Calculated properties

With r2SCAN meta-GGA, we obtain for Ir2MnSn [Fm-3m] a volume of 16 Å³ per atom.
With r2SCAN meta-GGA, we obtain for Mg3HfNi8Ga4 [Pm-3m] a volume of 13 Å³ per atom.
With r2SCAN meta-GGA, we obtain for NiPtO3 [R3c] a volume of 10 Å³ per atom.
Calculations on Pb2Bi [#164] with optB86b-vdW yield a volume of 31 Å³ per atom.
Calculations on Cu2Ag6Zn3Si2 [#215] with r2SCAN meta-GGA yield a volume of 15 Å³ per atom.
Calculations on Mg2InSbTe2 [#156] with r²SCAN+rVV10 yield a volume of 34 Å³ per atom.
Calculations on In2AlN3 [#36] with r2SCAN meta-GGA yield a volume of 14 Å³ per atom.
Calculations on BeB2C4 [#8] with HSE06 hybrid DFT yield a volume of 8 Å³ per atom.
With r²SCAN+rVV10, we obtain for CuZn2AlTe4 [#82] a volume of 28 Å³ per atom.
Calculations on La3Al5O12 [#230] with HSE06 hybrid DFT yield a volume of 12 Å³ per atom.
With DFT (PBEsol), we obtain for PbCeTeO6 [Pna21] a volume of 15 Å³ per atom.
Calculations on CsKAs [#166] with r²SCAN+rVV10 yield a volume of 37 Å³ per atom.
Calculations on Sr4LaIr [I4/m] with r2SCAN meta-GGA yield a volume of 46 Å³ per atom.
Calculations on LuInN2 [P3m1] with r2SCAN meta-GGA yield a volume of 15 Å³ per atom.
With r²SCAN+U+rVV10, we obtain for CoBO3 [R-3c] a volume of 8 Å³ per atom.
Calculations on FeCrO3 [R32] with r²SCAN+U yield a volume of 10 Å³ per atom.
With r2SCAN meta-GGA, we obtain for hafnium titanate [#4] a volume of 10 Å³ per atom.
With r2SCAN meta-GGA, we obtain for GdCr2SbO6 [#7] a volume of 11 Å³ per atom.
Calculations on Nd9Th [#83] with r²SCAN+rVV10 yield a volume of 34 Å³ per atom.
Calculations on SnP2O6 [R-3] with r2SCAN meta-GGA yield a volume of 13 Å³ per atom.
With r2SCAN meta-GGA, we obtain for OsGa2 [#139] a volume of 14 Å³ per atom.
With r²SCAN+rVV10, we obtain for Hg2ZnAs2 [#19] a volume of 24 Å³ per atom.
Calculations on La2InN3 [Pnma] with r2SCAN meta-GGA yield a volume of 16 Å³ per atom.
With r2SCAN meta-GGA, we obtain for Sc2NS [#166] a volume of 14 Å³ per atom.
Calculations on GaGeAsS [P-6m2] with vdW-DF3-opt2 yield a volume of 23 Å³ per atom.
Calculations on NiRh3O6 [#146] with r2SCAN meta-GGA yield a volume of 10 Å³ per atom.
With r2SCAN meta-GGA, we obtain for Ta2WMo3 [#164] a volume of 16 Å³ per atom.
Calculations on Hf2Zr3C3 [#194] with r2SCAN meta-GGA yield a volume of 16 Å³ per atom.
With r2SCAN meta-GGA, we obtain for ScSnP2 [#166] a volume of 20 Å³ per atom.
With r²SCAN+D4, we obtain for Y2NCl2 [#164] a volume of 21 Å³ per atom.
Calculations on Cr3SiB4 [Pmmm] with r2SCAN meta-GGA yield a volume of 8 Å³ per atom.
With r²SCAN+rVV10, we obtain for Sr2PaP3 [C2/m] a volume of 27 Å³ per atom.